Task: estimate the r²SCAN+rVV10 result for CH3NH3InI3 (Pm).
Answer: atomic volume 19 Å³/atom

Task: estimate the DFT (r2SCAN) result for Mg2ZrIr3 (Cmmm).
Answer: atomic volume 16 Å³/atom

Task: estimate the DFT (r2SCAN) result for Ti5Fe4Pd (P4/mmm).
Answer: atomic volume 14 Å³/atom

Task: estimate the DFT (r2SCAN) result for La3Al2Si2 (C2/m).
Answer: atomic volume 25 Å³/atom

Q: What does DFT (r2SCAN) give for Sr2PtAgN (P4/mmm)?
A: The atomic volume is 23 Å³/atom.

Q: What does DFT (r2SCAN) give for Ba2LuRhO6 (Fm-3m)?
A: The atomic volume is 14 Å³/atom.

Q: What does r²SCAN+rVV10 give for Ta3SeCl7 (P3m1)?
A: The atomic volume is 23 Å³/atom.

Q: What does DFT (r2SCAN) give for Sc2Ni (P-62m)?
A: The atomic volume is 19 Å³/atom.